Calculated properties

We ran transition-state theory with Eckart tunneling on ωB97M-V//ωB97X-D3(BJ) on the gas-phase reaction HfCpCl3 + Si(NH2)(OSiH3)3 → Hf(NH2)Cl3 + Si(OSiH3)3(cyclo[CHCHCHCHCH]) (second reactant: a molecular model of an amino group on oxide; surface modeled: silicon oxynitride) (remark: not checked against measurements; another of the model's groups binds in the highest saddle, which may lie too low) and found that its log10 of the rate constant in cm³ molecule⁻¹ s⁻¹ (100 °C, high-pressure limit) is -33.6, its log10 of the rate constant in cm³ molecule⁻¹ s⁻¹ (200 °C, high-pressure limit) is -30.5, its log10 of the rate constant in cm³ molecule⁻¹ s⁻¹ (300 °C, high-pressure limit) is -28.4 and its log10 of the rate constant in cm³ molecule⁻¹ s⁻¹ (400 °C, high-pressure limit) is -26.9. When the reaction O-H* + MoO2Cl2 → O-MoO2Cl* + HCl at a full inhibitor layer of acetylacetone (enol) (bound by Hacac + OH* → C5H7O2* + H2O; 3.3 per nm²), less one molecule per cell, on non-crystalline HfO2 with 6.7 surface OH groups per square nanometer (surface cell area 1.19 nm²) is calculated with rev-vdW-DF2//r²SCAN+rVV10 (remark: not checked against measurements; from a constrained structure, not a true saddle; one patch of a glass that a learned potential made; the products lie above the transition state), the transition-state energy (relative to the separated reactants) is -0.63 eV and the shift of the transition-state energy by the inhibitor (inhibited less uninhibited surface, each at its best site) is 0.17 eV. We ran optB88-vdW//r²SCAN+rVV10 on HCOOH adsorbed on bare Mo(110) surface (surface cell area 1.12 nm²) (remark: not checked against measurements) and found that its molecular adsorption energy (negative if bound) is -1.71 eV. When one impact of a neutral 14.3 eV Xe atom on bare Pt(111) surface (incident angle 45° (0° = normal), undeflected path 1.37 Å from one Pt and 0.74 Å from a second, both in the topmost layer, sample at 0 K) is calculated with r²SCAN molecular dynamics (remark: not checked against measurements; one trajectory, not a mean), the kinetic energy of the reflected Xe is 8.66 eV, the share of its energy that the reflected Xe keeps is 60.6 %, the exit angle of the reflected Xe (from the normal) is 63 degrees and the scattering angle of the reflected Xe (from its incident direction) is 73 degrees. We ran ωB97M-V//r²SCAN+rVV10 on RuCp2 adsorbed on amorphous Si3N4 with 4.3 NH2 and 4.3 NH per nm² (adsorbed without dissociation, 0.86/nm²) (remark: not checked against measurements; one small patch, and a learned potential made the glass; the surface is metastable, as it has a lower form) and found that its adsorption energy (negative if bound) is -0.87 eV. We ran r²SCAN with HSE06 band edges on a P_i center in zinc-blende boron monoarsenide (remark: a lower state may be missing; a charge may not be stable) and found that its transition level above valence band (+1/0) is 0.63 eV and its transition level below conduction band (+1/0) is 1.20 eV. When an O_i center in c-boron monophosphide (uncharged defects, concentration 1×10^20 cm^-3) is calculated with HSE06 (partly with r²SCAN force constants) + T-matrix and Boltzmann transport (remark: the same calculation in r2SCAN missed its lab check; from a small supercell, whose images affect the defect strongly), the mean phonon-defect scattering rate from the force-constant change alone (1.5 THz) is 0.0054 ns⁻¹, the mean phonon-defect scattering rate from the force-constant change alone (2 THz) is 0.018 ns⁻¹, the mean phonon-defect scattering rate from the force-constant change alone (3 THz) is 0.12 ns⁻¹, the mean phonon-defect scattering rate from the force-constant change alone (4 THz) is 0.67 ns⁻¹, the mean phonon-defect scattering rate from the force-constant change alone (6 THz) is 53 ns⁻¹ and the mean phonon-defect scattering rate from the force-constant change alone (8 THz) is 62 ns⁻¹. We ran PBEsol on the band of the Si-O stretch of OH bonded to Si (mixed with the motion of the slab's own bonds; one mode per cell) at the reacting site after the step O-HfCl3* + N2H4 → O-HfCl2(NHNH2)* + HCl (earlier: HfCl4 binds at O-H and loses Cl as HCl) on α-cristobalite SiO2(101) with 4.9 single silanols per nm² (1.6 nm² cell) (remark: not checked against measurements; the product may have lower forms) and found that its infrared intensity (per cell, field normal to the surface) is 46 km/mol. We ran optB88-vdW//rev-vdW-DF2 on the reaction SiBr(CH3)3* → Si(CH3)3* + Br* on W(110) (remark: not checked against measurements) and found that its reaction energy (each species adsorbed separately) is -1.45 eV. When the initial uptake of tricarbonyl(trimethylenemethane)ruthenium with no inhibitor on Si0.5Ge0.5(100)-(2×1), with one H on each dimer atom versus amorphous SiO2 with 4.1 OH per nm² (P_prec = 10 Pa) is calculated with transition-state theory on ωB97M-V//r²SCAN+rVV10 (no better than guessing on published processes) (remark: r2SCAN+rVV10 missed its lab check on sticking probabilities; first steps on ideal surfaces, not a film's selectivity; one patch of a glass that a learned potential made; the reference surface relaxed to a lower form; the slab has a lower form; this approach missed its lab check on selectivity; uptake on H-terminated SiGe is rough), the log10 of the uptake rate on H-terminated SiGe over that on SiO2 (150 °C) is -13.2 and the log10 of the uptake rate on H-terminated SiGe over that on SiO2 (250 °C) is -9.5. When the Al_Zr–V_O pair in hafnium zirconate (Pc, No. 7) (polar orthorhombic phase, Hf and Zr in alternate (001) planes, charge +2, spin 1/2, on the O site with 2 Hf and 2 Zr at a mean 2.19 Å, about C1 symmetry, nucleus: O with 1 Al at 1.95 Å, 1 Hf at 2.34 Å and 1 Zr at 2.51 Å, with the most spin) is calculated with PBEsol on HSE06 geometries, the isotropic ¹⁷O hyperfine coupling a is -26.3 MHz, the axial ¹⁷O hyperfine coupling b (A∥ = a + 2b) is -91.4 MHz, the quadrupole coupling eQVzz/h of ¹⁷O is -9.04 MHz and the net spin on the atom (in its Voronoi cell) is 0.609 electrons. We ran optB88-vdW//rev-vdW-DF2 on the loss of one H atom from surface-bound Ru(CH3CH(CH2)CH3)Cl3 yielding Ru(CH3C(CH2)CH3)Cl3 and H adsorbates on aluminum-terminated RuAl(100) (remark: this method puts whole depositions too far uphill) and found that its reaction energy (each species adsorbed separately) is -0.08 eV. When a Ga atom (neighbours O at 1.79, 1.82 and 1.83 Å; nearest metal Ga at 2.87 Å; 2.15 Å from the defect) at an O vacancy holding one H (charge 0; as H on metal; the missing O was bonded to 2 Ga and 1 Zn; nearest metals Zn at 1.6 Å, Ga at 1.9 Å, Ga at 2.2 Å, Zn at 3.3 Å and Zn at 3.6 Å) in amorphous GaZnO_x (Ga/Zn = 2/1) is calculated with HSE06 on r²SCAN geometries (remark: not checked against measurements; a learned potential made the glass; this method's Ga and In couplings were 30 to 70% too small in two measured radicals; the isotropic part lacks core polarization; this form is never the stable one in HSE06), the isotropic ⁶⁹Ga hyperfine coupling is 357 MHz, the principal ⁶⁹Ga hyperfine value (smallest in size) is 307 MHz, the principal ⁶⁹Ga hyperfine value (middle in size) is 312 MHz and the principal ⁶⁹Ga hyperfine value (largest in size) is 451 MHz. When the second transition state in the aqueous cleavage of the Si-O bond of Si(NH2)3-OSiH3 (a cluster model of silicon oxynitride) by acid hydrolysis with H3O⁺ (3 further explicit waters, etchant at 1 mol/L, associative path; at this point: 3 H transfers) is calculated with B3LYP-D4/C-PCM, the Si-O distance (bond to the leaving group) is 1.670 Å and the magnitude of the imaginary frequency is 196 cm-1. When the Rh(111) surface reaction cyclo[CH2CH2CH2CHCHCH]* → 1,3-cyclohexadiene* + H* (chd: 1,3-cyclohexadiene) is calculated with r²SCAN+rVV10//rev-vdW-DF2 (remark: the same calculation in rev-vdW-DF2 missed its lab check; the slab's lower magnetic state isn't used), the activation barrier from the adsorbed reactant is 0.49 eV. When an In atom (bonded to 5 O; 2.64 Å from the defect) at an O vacancy holding two H (charge +2; as one H on metal and a hydroxyl; the missing O was bonded to 4 In; nearest metals In at 2.0 Å, In at 2.1 Å, In at 2.7 Å, In at 2.8 Å and In at 3.8 Å) in In2O3 in the amorphous phase is calculated with HSE06 on r²SCAN geometries (remark: such values missed their lab check, which had only other elements; a learned potential made the glass), the quadrupole coupling C_Q of ¹¹⁵In is 187 MHz.